compound  case  theory  shortest distance from the molecule's O to the surface's W [Å]  shortest distance from the molecule's Al to the surface's W [Å]  shortest distance from the molecule's C to the surface's W [Å]  elongation of the molecule's most stretched Al-O bond on adsorption [%]  net Bader charge of the adsorbed molecule [e]
bare tungsten(110)  isopropoxodimethylaluminium adsorbed, 1.13 nm² cell  r2SCAN+rVV10  2.08  2.77  2.50  8  0.01